DFT results

[r2SCAN] rhombohedral W₄TiC₅ in No. 160: bulk modulus = 373 GPa
[r2SCAN+rVV10] monoclinic VCs₂Te₃ in No. 12: formation energy = -0.9 eV/atom
[r2SCAN] tetragonal RuCo₄Ta₂TiB₂ in No. 127: net magnetic moment = 0.4 μB/atom
[HSE06] Ag3PSe4 in I-42m: computed band gap = 1.3 eV
[r2SCAN] cubic PdMgLiP in No. 216: net magnetic moment = 0.0 μB/atom
[HSE06] tetragonal PdCuO₂ in No. 141: band gap by HSE06 = 1.23 eV
[r2SCAN] orthorhombic YGdB₈ in No. 65: shear modulus = 152 GPa, Young's modulus = 357 GPa
[r2SCAN+rVV10] orthorhombic Be₂Mn₅CN in No. 25: largest atomic moment = 3.76 μB, magnetisation = 0.42 T, size of the spin polarisation at Fermi level = 7 %
[HSE06] Rb2AuI in P4/mmm: computed least direct gap = 2.87 eV
[r2SCAN] Zr5OsC3 in P4/mmm: density = 8.17 g/cm³, energy above competing phases = 23 meV/atom, cohesive energy = 7.42 eV/atom, states at Fermi level = 0.40 per eV per atom
[r2SCAN] tetragonal VMg₄O₅ in No. 139: volume = 9 Å³/atom
[HSE06] chalcopyrite GaAgTe₂: computed least direct gap = 1.19 eV, density = 5.82 g/cm³, energy above competing phases = -62 meV/atom; vs observed: band gap 1.32 eV (chalcopyrite, 298 K, direct), density 6.05 g/cm³ (chalcopyrite, X-ray)